| crystal | symmetry | case | functional | remark | result |
|---|---|---|---|---|---|
| single NbOCl<sub>2</sub> sheet adopting the NbOI<sub>2</sub> crystal structure | - | polar input structure, geometry optimized | DFT (PBEsol) | not checked against measurements | lattice constant along the metal-oxygen chain axis 3.868 Å; lattice constant along the halogen-bridged axis 6.650 Å; geometric thickness (between the outermost planes of atomic centers) 3.86 Å; metal dimerization (long minus short metal-metal distance across the halogen bridges) 0.796 Å; in-plane polarization P_2D 146 pC/m; effective charge from the dipole moment per metal atom divided by its polar displacement 10.1 e |
| amorphous multicomponent oxide with In, Ga and Zn cations in a mole ratio of 5:1:6 | - | In atom (bonded to 5 O; 2.71 Å from the defect) at an O vacancy (charge 0; the missing O was bonded to 1 In, 1 Ga and 1 Zn; nearest metals Zn at 1.5 Å, Ga at 1.7 Å, In at 2.7 Å, Zn at 3.2 Å and Zn at 3.4 Å) | LAK on r2SCAN geometries | such values missed their lab check, which had only other elements; a learned potential made the glass; it may ionize in a larger cell | ¹¹⁵In quadrupolar coupling constant C_Q 246 MHz |
| amorphous SiO<sub>2</sub> with 4.1×10¹⁴ OH/cm² | - | reaction O-[C3H9Si]* + CoCp2 → O-Co(C5H5)* + [C3H9Si]C5H5 (CoCp2 = bis(cyclopentadienyl)cobalt) at a full inhibitor layer of (dimethylamino)trimethylsilane (bound by SiMe3(NMe2) + H* → SiC3H9* + C2H7N; 2.8 per nm²), 1.45 nm² supercell | HSE06-D3(BJ)//r2SCAN+rVV10 | not checked against measurements; from a constrained structure, not a true saddle; one patch of a glass that a learned potential made; the slab has a lower form | TS energy relative to separated reactants 3.31 eV; activation energy E<sub>a</sub> referenced to the adsorbed state 3.84 eV |
| rearranged form of fluorinated β-Ga2O3(010), with terminal F and bridging F, after replacing 2.9 O per nm² by 2 F each | - | removal of one surface atom as GaF3(g), 1.37 nm² surface cell | HSE06//r2SCAN+rVV10 | not checked against measurements; a rebuilt layer, which a real surface needn't reach; an upper bound | energy of removal at the most favourable site found, using surface ligands where any are needed 2.89 eV |
| amorphous indium-gallium oxide (3:1 In:Ga) | - | O atom (of a hydroxyl; neighbours In at 2.10 Å (which has 5 O), In at 2.24 Å (6 O); H at 0.982 Å; 0.98 Å from the defect) at interstitial H (charge -1; as a hydroxyl; nearest metals In at 2.5 Å, In at 2.5 Å, In at 2.8 Å, In at 3.0 Å and In at 3.1 Å) | LAK ΔSCF on r2SCAN geometries | a learned potential made the glass; it may ionize in a larger cell; metals trap two of the electrons, and in HSE06 such forms are almost never as stable as charge +1; includes a lasting rearrangement of the glass; without the cell's charged background, about 0.2 eV higher per unit of positive charge | core-electron binding energy shift ΔCEBE of O 1s from the O mean in the defect-free film 0.66 eV |
| one silver atom on free-standing monolayer 1H-MoS<sub>2</sub> with oxygen in place of one sulfur of the upper face | - | where the adatom comes to rest after approaching the upper face | r2SCAN+rVV10 | - | Ag Bader charge 0.36 e; Ag magnetic moment (Hirshfeld) 0.40 Bohr magnetons; total magnetisation 1 Bohr magnetons; distance of closest approach between Ag and O atoms 2.46 Å; distance of closest approach between Ag and S atoms 2.74 Å |
| AlMe3 adsorbed on bare wurtzite ZnO(10-10) | - | molecularly adsorbed at 0.75 per nm² | rev-vdW-DF2//r2SCAN+rVV10 | not checked against measurements; counts from the monomer, though the vapour can be largely dimers; at best metastable, as a reacted form is lower in r2SCAN+rVV10 | energy of adsorption, negative when adsorption is favorable -2.15 eV |
| amorphous InGaZnO4 of low density (5.24 g/cm³) | - | Ga atom (bonded to 5 O; 3.93 Å from the defect) at an O vacancy holding one H (charge +1; as H on metal; the missing O was bonded to 1 In, 1 Ga and 1 Zn; nearest metals In at 2.1 Å, Zn at 2.4 Å, Ga at 3.3 Å, In at 3.5 Å and Zn at 3.7 Å) | DFT (r2SCAN) | such values missed their lab check; a learned potential made the glass; includes a lasting rearrangement of the glass | ⁷¹Ga quadrupole coupling C_Q (eQV_zz/h) 17.5 MHz; quadrupole asymmetry parameter η 0.60 |
| [Pd(H<sub>2</sub>O)<sub>4</sub>]²⁺ + C<sub>2</sub>O<sub>4</sub>²⁻ = [Pd(C<sub>2</sub>O<sub>4</sub>)(H<sub>2</sub>O)<sub>2</sub>] + 2 H<sub>2</sub>O (aqueous) | - | ligand, in any protonation state: oxalate | r2SCAN-D4/SMD//B3LYP-D4 with 12 explicit outer waters | the same calculation in ωB97M-V/SMD missed its lab check; the method's mean absolute error on like measurements is 1.9 log units; a structure keeps a stray imaginary mode | base-10 logarithm of the binding constant K at 25 °C 11.3 |
| bare ruthenium(0001) | - | reaction Si(OH)(OtBu)3 → Si(OtBu)3* + OH* (Si(OH)(OtBu)3 = tris(tert-butoxy)(hydroxy)silane), 1.01 nm² supercell | r2SCAN+rVV10 | crowded by its periodic images | transition-state Bader charge of the reacting Si atom 3.06 e; transition-state Bader charge of the reacting O atom -1.38 e |
| Mg and Ta co-doped wurtzite AlN (16.7% and 8.33% of cation sites, respectively) | - | film orientation (0001), +3% biaxial strain, Al<sub>36</sub>Mg<sub>8</sub>Ta<sub>4</sub>N<sub>48</sub> simulation cell, one quasi-random structure | HSE06 on r2SCAN+rVV10 geometries | this method missed its lab check | calculated band gap (counting any defect levels) 3.29 eV |
| gas-phase reaction Ti(OMe)4 + HF → TiF(OMe)3 + MeOH | - | - | PBE0-D3(BJ) | not checked against measurements | ΔH_298K for the reaction -46.1 kJ/mol; ΔS(298 K, 1 bar) for the reaction 15 J/(mol K) |
| gaseous NbH2 | - | name: niobium dihydride | B2GP-PLYP-D3(BJ)//ωB97X-D3(BJ) | not checked against measurements | adiabatic ionization potential with rearrangement of the cation 7.03 eV; EA_v 0.77 eV; EA_adiab 0.86 eV; anion vertical electron detachment energy (VEDE) 0.93 eV |
| AlN(10-10) clean surface | - | neutral Ga atom on Al's site, 1.23 nm² surface cell | r2SCAN+rVV10 | - | mean Ga–host bond length ⟨d⟩ at a site in the outermost atomic layer 1.86 Å; mean distance from Ga in the second atomic layer to its bonded host neighbours 1.94 Å; average Ga–host bond length for Ga in the third atomic layer 1.94 Å; mean length of the Ga atom's bonds to the host (in the fourth atomic layer) 1.94 Å; d<sub>avg</sub> of the Ga–host bonds with Ga in atomic layer 6 1.94 Å |
| interstitial C near the interface of SiO2 on 4H-SiC(1-100) | - | 1.1 Å into the amorphous SiO2 from interface 1, bonded to 1 C + 1 O at charge +2, bonded to 1 O + 2 Si at charge -2, Fermi level at the VBM of 4H-SiC, against graphite | DFT (r2SCAN) | one site in one model; includes a wider rearrangement of the stack; not checked against measurements | formation energy, charge state -1 5.87 eV |
| clean Si(001)-(2×1) with a top layer of Ge | - | reaction Si2H6(g) → SiH3* + SiH3* (dissociative adsorption; the two halves go to neighbouring atoms of two dimers in one row) at whichever two nearby dimer atoms give the lowest path (bare Ge and bare Ge), 2.36 nm² surface cell | r2SCAN+rVV10 | - | Si–Ge bond distance in the final state (FS) for the shorter of the two new bonds 2.37 Å; newly formed Si-Ge bond length in the product (longer of two) 2.39 Å |
| β-Si3N4 | P63/m | interstitial C, charge +1, spin 1/2, about C1 symmetry, nucleus: N with 3 Si at 1.71 to 1.73 Å, 2.77 Å from the atom with the most spin | PBEsol on HSE06 geometries | - | ¹⁴N isotropic hyperfine coupling constant 5.71 MHz; nitrogen-14 anisotropic hyperfine parameter (A∥ − a)/2 1.33 MHz; quadrupolar coupling constant C<sub>Q</sub> for nitrogen-14 -1.91 MHz; atomic spin population (Voronoi partitioning) 0.026 electrons |
| dicobalt hexacarbonyl tert-butylacetylene adsorbed on bare CoSi2(111), ending in a Si-Co-Si trilayer | - | coverage 0.91 per nm², intact | r2SCAN+rVV10 | not checked against measurements | energy of adsorption, negative when adsorption is favorable -0.94 eV |
| Cl/Si(100)-(2×1) (1 ML, one Cl per dimer atom) | - | Hf atom (in Br3Hf; bonded to 3 Br, and to Cl of the surface) of reacted HfBr4 (split into Br3ClHf (with Cl from the slab, with no bond to the surface) and Br (on Si)), at a coverage of 0.85/nm² | PBEsol ΔSCF on r2SCAN+rVV10 geometries | not checked against measurements; other products may be lower; less sure for a transition metal in a compound | Hf 4f7/2 CLS relative to Hf coordinated to 4 Br in an isolated HfBr<sub>4</sub> molecule -1.00 eV |
| Al(C<sub>2</sub>H<sub>5</sub>)F adsorbed on RhAl(110) exposing both Al and Rh atoms | - | - | rev-vdW-DF2 | - | adsorbate net charge from Bader charge analysis 0.36 e; Δφ on adsorption at 1.01 nm² per adsorbate -0.14 eV; highest harmonic vibrational frequency of the adsorbate 2975 cm-1 |
| clean (110) surface of molybdenum | - | Cl atom (bonded to 3 Mo of the surface) of the adsorbed product of the step BCl3 → BCl2* + Cl*, at a coverage of 0.89/nm² | r2SCAN on r2SCAN+rVV10 geometries | the product may have lower forms | Cl Bader charge (ground state) -0.65 e; net Bader charge of the core-ionized chlorine atom, core-hole charge included -0.12 e; Bader electrons gained by the adsorbate upon core-hole creation (overestimates the charge transfer) 0.51 |
| Al8Mo3 | C2/m | randomly placed Al vacancies, 6.1 per 100 lattice sites, or 8% of the Al sites | DFT (PBEsol) | - | shortest Mo–Mo distance 2.46 Å; minimum Mo–Al nearest-neighbor distance 2.50 Å; shortest Al–Al distance 2.55 Å |
| bare TiN(100) surface | - | reaction [C2H3O2]* + MoCl5 → Cl* + [C2H3O2]MoCl4* at a full inhibitor layer of acetic acid (bound by AcOH → C2H3O2* + ½ H2; 5.6 per nm²), 1.78 nm² supercell | r2SCAN+rVV10 | not checked against measurements; from a constrained structure, not a true saddle | TS energy relative to separated reactants -1.32 eV |
| sublimation 1/2 Al2(C6H12NO)2(Me)4(s) → AlC8H18NO(g) (C6H12NO has SMILES CC([O-])=NC(C)(C)C) | - | molecular crystal, space group C2 | rev-vdW-DF2 | this method missed its lab check on differences between like compounds | change in zero-point vibrational energy (ZPVE) upon sublimation -3.9 kJ/mol |
| TaN/a-Al<sub>2</sub>O<sub>3</sub>/TaN metal–insulator–metal (MIM) stack with (001) electrode faces | - | interface number 1 | DFT (PBEsol) | one small model of the interface; the same calculation in HSE06 failed its lab check on electron barriers | metal/oxide valence band offset, E<sub>F</sub> − E<sub>V</sub>(oxide) 3.54 eV |
| aqueous cleavage of the Si-O bond of Si((CH2)3NH2)(OH)2-OSiH3 (a cluster model of a low-k film or a silane's monolayer) by water | - | in pure water, 3 extra waters treated explicitly, associative pathway other than the most favorable one found | ωB97M-V/SMD//B3LYP-D4 | this method missed its lab check | largest free energy barrier at 25 °C measured from the reactants or any preceding minimum 67.9 kJ/mol |
| orthorhombic disilicon dinitride oxide (Si<sub>2</sub>N<sub>2</sub>O) | No. 36 | point defect Zn<sub>Si</sub>, charge +1, spin 3/2, about C1 symmetry, nucleus: Zn with 1 O at 1.81 Å and 3 N at 1.92 to 1.97 Å, part of the defect, 1.97 Å from the atom with the most spin | hybrid DFT (HSE06) | not fully relaxed; the isotropic part lacks core polarization | ⁶⁷Zn isotropic hyperfine interaction A<sub>iso</sub> -19.4 MHz; b(⁶⁷Zn) (hyperfine convention A∥ = a + 2b) 1.65 MHz |
| amorphous multicomponent oxide with In, Ga and Zn cations in a mole ratio of 1:1:2 | - | Zn atom (bonded to 4 O; 3.62 Å from the defect) at an O vacancy (charge +2; the missing O was bonded to 1 Ga and 2 Zn; nearest metals Zn at 2.4 Å, Zn at 2.5 Å, Ga at 3.0 Å, Zn at 3.6 Å and Zn at 3.6 Å) | DFT (r2SCAN) | such values missed their lab check; a learned potential made the glass | ⁶⁷Zn quadrupole coupling C_Q (eQV_zz/h) 13.9 MHz; quadrupole asymmetry parameter η 0.89 |
| 3-atom Ag cluster on the Pt(111) surface | - | most stable configuration found, no reaction with the surface | RPBE | the same calculation in r2SCAN+rVV10 missed its lab check | cluster binding energy per atom vs. separated adatoms on the surface (positive = bound) 0.01 eV; detachment energy of one atom to an isolated adatom 0.06 eV; energy per atom relative to the bulk metal -0.11 eV; average energy per atom needed to remove all atoms of the cluster from the surface to vacuum as free atoms 2.12 eV |
| CO<sub>2</sub> adsorbed on the (110) facet of Al<sub>3</sub>Ti with Al as the terminating layer | - | - | rev-vdW-DF2 | - | ΔE<sub>ZPE</sub> upon adsorption -0.01 eV; adsorbate net charge from Bader charge analysis -1.76 e; Δφ on adsorption at 1.4 nm² per adsorbate 0.31 eV; highest harmonic vibrational frequency of the adsorbate 1209 cm-1 |
| F interstitial in amorphous In-Ga-Zn-O (In:Ga:Zn = 5:1:3) | - | site occupied as fluoride at defect charge -1, F lying 2.16 and 2.23 Å from two In cations and 2.30 Å from one Zn, electron chemical potential at the CBM, ½F<sub>2</sub> reference state | DFT (r2SCAN) | a learned potential made the glass; not checked against measurements; one site in one model | formation energy of the defect in the -1 charge state -3.20 eV |
| amorphous TiO2 with 4.1 OH per nm² | - | reaction O-H* + Hf(OiPr)4 → O-Hf(OiPr)3* + iPrOH (Hf(OiPr)4 = tetraisopropoxohafnium), 1.46 nm² cell | r2SCAN+rVV10 | includes a surface proton's move; one patch of a glass that a learned potential made; the path is probably at a poor site | Hf-O distance of the bond formed in the reaction, in the product geometry 2.23 Å |